Calculated properties

bare anatase TiO2(101), N atom (bonded to 2 C and Si, and to Ti of the surface; one of 2 alike) of intact adsorbed SiH(NMe2)3, coverage 0.86 per nm² / HSE06 ΔSCF on r2SCAN+rVV10 geometries (remark: not checked against measurements; at best metastable, as a reacted form is lower) / ΔE_B(N 1s) relative to gas-phase 3DMAS (N bound to 2 C and Si): 0.92 eV